formula & space group & system & theory & remark & net magnetic moment [μB/atom] \\
\hline
Co2Pt3Cu & P4/mmm & (101) surface, 5.2 Å film & AM05 & - & 0.83 \\
NbRuCo & P6_3/mmc, #194 & (10-10)-oriented surface, thickness t = 14.5 Å & DFT-r2SCAN & doubtful & 0.04 \\
HfV & Pm-3m, #221 & - & PBEsol+SOC & - & 1.17 \\
NdRu2P2 & I4/mmm & - & MS-B86bl & not the ground state & 0.68 \\
FeZn2 & Cmcm, #63 & (010)-oriented surface, thickness t = 13.9 Å & DFT-HSE06 & - & 0.94 \\
ZrNb4Mn5 & P4/mmm, #123 & (101)-oriented surface, thickness t = 11.9 Å & DFT-HSE06 & - & 0.39 \\
MgFe4Rh5 & P4/mmm & - & DFT (LDA) & - & 1.69 \\
ScFeSi & I4/mmm, #139 & (100)-oriented surface, thickness t = 7.7 Å & DFT-PBEsol & - & 0.20 \\
RhNi3 & P6_3/mmc, #194 & - & v2-sregTM & - & 0.78 \\
KMnSbI6 & P312 & (11-20) surface, 11.3 Å film & DFT-HSE06 & - & 0.56 \\
RuRh8 & - & (100) film, about 8 Å thick ({110} on the underlying cubic axes), with Co for the outermost Rh & DFT-r2SCAN & - & 0.91 \\
Fe8Ga & Immm & - & DFT-r2SCAN & - & 2.33 \\